DFT results

## bare Si(100) in the p(2×2) buckled-dimer reconstruction, surface Si atom (bonded to 3 Si, and to N of the adsorbate; 0.3 Å below the adsorbate-free surface's top heavy atom; one of 2 alike) beside the adsorbed product of the step Ti(NMe2)4 → Ti(NMe2)3* + NMe2*, coverage 0.85 × 10¹⁴ cm⁻²
r2SCAN+rVV10 results
remark: the product may have lower forms
smallest bond length d(Si–Si): 2.36 Å
Si-Si bond length (max): 2.40 Å
distance from surface Si to the bonded N atom of the adsorbate: 1.74 Å